First-principles data

With HSE06, we obtain for panichiite (ammonium hexachlorostannate(IV)) a calculated least direct gap of 3.64 eV, a calculated band gap with spin-orbit coupling of 3.62 eV and a calculated least direct gap with spin-orbit coupling of 3.62 eV.
Calculations on Na2ThGeSe4 (P2/m) with HSE06 yield a calculated least direct gap of 2.16 eV, a calculated band gap with spin-orbit coupling of 1.85 eV and a calculated least direct gap with spin-orbit coupling of 2.16 eV.